## palladium indium antimonide Pd3InSb2 [Cmcm, no. 63]
DFT-r2SCAN results
electrons per atom (filled shells, Pd 4d): 9.3
band centre from the Fermi level (filled shells, Pd 4d): -3.46 eV
electrons per atom (filled shells, In 5s): 1.3
band centre from the Fermi level (filled shells, In 5s): -5.62 eV
electrons per atom (filled shells, In 5p): 1.8
band centre from the Fermi level (filled shells, In 5p): -3.24 eV

## La2Bi4O9 [P-3c1]
DFT-r2SCAN results
mean Bader charge (La): 2.13 e
mean Bader charge (Bi): 1.88 e
mean Bader charge (O): -1.31 e

## Os2NBr8 [C2/m, no. 12]
r2SCAN+rVV10 shifted to the HSE06 gap results
refractive index at 589 nm (along b): 0.92
refractive index at 589 nm (at 3° from c): 1.99
refractive index at 589 nm (nearly perpendicular to the bc plane): 3.14

## tin iridium telluride SnIr3Te5 [P2/m, no. 10]
DFT-r2SCAN results
volume: 23.8 Å³ per atom

## CoRh2TeO8 [Cmmm, no. 65]
r2SCAN+U results
sizes of spin moments (with spin-orbit coupling, Co): 2.78 μB
sizes of spin moments (with spin-orbit coupling, Rh): 0.36 μB

## SrLu2O4 [Cmcm]
DFT-HSE06 results
calculated band gap: 4.70 eV

## Nb2RhPt [I4/mmm]
DFT-r2SCAN results
unscreened plasma energy of free electrons: 7.12 eV
least unscreened plasma energy over polarisations: 7.06 eV
lowest plasmon: 13.03 eV
plasmonic quality −ε1/ε2 at 633 nm: 0.12
sunlight absorbed by an opaque piece: 35 %
daylight through a 10 nm film: 13 %

## intermetallic BaAu2Ga5 [C2/m, no. 12]
DFT-r2SCAN results
mean Bader basin volume (Ba): 25.8 Å³
mean Bader basin volume (Au): 25.5 Å³
mean Bader basin volume (Ga): 18.0 Å³

## LaCuAgZn3 [P-6m2]
DFT-r2SCAN results
resistivity times mean free path along worst axis: 12.7 ×10⁻¹⁶ Ω m²

## ZrNiPtZn [F-43m]
DFT-r2SCAN results
sizes of spin moments (with spin-orbit coupling, Ni): 0.46 μB

## lanthanum gallium antimonide LaGaSb2 [P6/mmm, no. 191]
r2SCAN+rVV10 results
resistivity times mean free path along worst axis: 59.9 ×10⁻¹⁶ Ω m²

## intermetallic La5AgSn2 [I4/mmm, no. 139]
DFT-r2SCAN results
volume: 30.6 Å³ per atom

## titanium zinc antimonide Ti10ZnSb5 [I422, no. 97]
DFT-r2SCAN results
colour CIELAB (L*): 72
colour CIELAB (a*): 4
colour CIELAB (b*): 4
colour CIELAB (C*): 5

## intermetallic RuZn2 [I41/amd, no. 141]
DFT-r2SCAN results
colour CIELAB (L*): 73
colour CIELAB (a*): 1
colour CIELAB (b*): -4
colour CIELAB (C*): 4

## magnesium platinum silicide MgPt2Si2 [C2/m, no. 12]
DFT-r2SCAN results
volume: 16.5 Å³ per atom

## lacunar spinel AlMo4S8 [F-43m, no. 216]
DFT-r2SCAN results
other spins edge below the valence band top: 0.09 eV
other spins edge above the conduction band bottom: 1.05 eV